Simulation summary

DFT-PBE predicts that a boron-on-silicon substitution in willemite-II Si<sub>3</sub>N<sub>4</sub> (substitution level 1/12) has a net μ<sub>spin</sub> per cell of 0.999 μ_B and a max. atomic spin moment m<sub>s</sub> of 0.074 μ_B.
DFT-PBEsol gives Bi substituting for Se (6-fold site) in a sheet of Sb4SSe2Te3 (1 in 4) (remark: doubtful) a net μ<sub>spin</sub> per cell of 0.301 μ_B and a max. atomic spin moment m<sub>s</sub> of 0.033 μ_B.
optB88-vdW predicts that a neutral cadmium antisite on the germanium site in ordered CdGe<sub>0.5</sub>Si<sub>0.5</sub>O<sub>3</sub> (space group R3, no. 146) (40-atom supercell) has a net μ<sub>spin</sub> per cell of 2 μ_B and a max. atomic spin moment m<sub>s</sub> of 0.214 μ_B.
DFT (r2SCAN) gives a bismuth-on-zirconium substitution in ordered Hf<sub>0.5</sub>Zr<sub>0.5</sub>O<sub>2</sub> (space group P-4m2, no. 115) (substitution level 1/4) a net μ<sub>spin</sub> per cell of 1 μ_B and a max. atomic spin moment m<sub>s</sub> of 0.162 μ_B.
DFT-PBEsol gives As substituting for O (site 1 of 2) in Li2TaNbO6 (space group R3) (1 in 24) a net μ<sub>spin</sub> per cell of 1 μ_B and a max. atomic spin moment m<sub>s</sub> of 0.229 μ_B.
DFT-PBE predicts that a silver-on-magnesium substitution in ordered Mg<sub>0.5</sub>Cd<sub>0.5</sub>SnO<sub>3</sub> (space group R3, no. 146) (substitution level 1/4) has a net μ<sub>spin</sub> per cell of 1 μ_B and a max. atomic spin moment m<sub>s</sub> of 0.409 μ_B.
PBE+U gives a chlorine-on-oxygen substitution (next to 1 Fe and 3 In) in indium manganese iron oxide (In<sub>2</sub>MnFeO<sub>6</sub>) (space group P-6m2, no. 187) (x_Cl = 16.7%) (remark: not the ground state) a net μ<sub>spin</sub> per cell of 9.312 μ_B and a max. atomic spin moment m<sub>s</sub> of 4.304 μ_B.
DFT (r2SCAN) gives Y substituting for Sr in Sr2ZnN2 (space group I4/mmm) (1 in 10) a net μ<sub>spin</sub> per cell of 0.999 μ_B and a max. atomic spin moment m<sub>s</sub> of 0.110 μ_B.